triclinic K2Pu3O8(TeO3)2 (No. 2); r²SCAN shifted to the HSE06 gap; long-wavelength refractive index: 1.99; ε_inf: 3.97; refractive index at 589 nm: 2.11; birefringence Δn at long wavelengths: 0.156; birefringence Δn at 589 nm: 0.245; direct optical absorption onset E_onset at 1 μm⁻¹: 2.71 eV
monoclinic BaCuTaSe4 (No. 11); r²SCAN+rVV10 shifted to the HSE06 gap; long-wavelength refractive index: 2.63; ε_inf: 6.90; refractive index at 589 nm: 2.99; birefringence Δn at long wavelengths: 0.181; birefringence Δn at 589 nm: 0.252; direct optical absorption onset E_onset at 1 μm⁻¹: 2.26 eV
orthorhombic Pu2P3N7 (No. 18); r²SCAN shifted to the HSE06 gap; long-wavelength refractive index: 2.29; ε_inf: 5.24; refractive index at 589 nm: 2.40; birefringence Δn at long wavelengths: 0.091; birefringence Δn at 589 nm: 0.139; Abbe number: 10
orthorhombic Cs4As3 (No. 63); r²SCAN+rVV10 shifted to the HSE06 gap; long-wavelength refractive index: 2.86; ε_inf: 8.17; refractive index at 589 nm: 2.41; birefringence Δn at long wavelengths: 0.867; birefringence Δn at 589 nm: 0.578; direct optical absorption onset E_onset at 1 μm⁻¹: 0.79 eV
cubic Bi3Al5S12 (No. 230); r²SCAN shifted to the HSE06 gap; long-wavelength refractive index: 2.82; ε_inf: 7.94; refractive index at 589 nm: 3.08; Abbe number: 8.5; direct optical absorption onset E_onset at 1 μm⁻¹: 2.98 eV; calculated offset of the absorption onset above the band gap: 0.17 eV
triclinic Cu5Mn2(PO4)4(OH)2 (No. 2); r²SCAN+U shifted to the HSE06 gap; long-wavelength refractive index: 1.82; ε_inf: 3.33; refractive index at 589 nm: 1.88; birefringence Δn at long wavelengths: 0.112; birefringence Δn at 589 nm: 0.142; Abbe number: 17
triclinic C9H25NOPbSi2 (No. 2); r²SCAN+rVV10 shifted to the HSE06 gap; long-wavelength refractive index: 1.64; ε_inf: 2.68; refractive index at 589 nm: 1.66; birefringence Δn at long wavelengths: 0.046; birefringence Δn at 589 nm: 0.052; Abbe number: 36
orthorhombic KMnCl3 (potassium manganese trichloride) (No. 62); r²SCAN+U shifted to the HSE06 gap; long-wavelength refractive index: 1.72; ε_inf: 2.96; refractive index at 589 nm: 1.74; birefringence Δn at long wavelengths: 0.015; birefringence Δn at 589 nm: 0.017; Abbe number: 44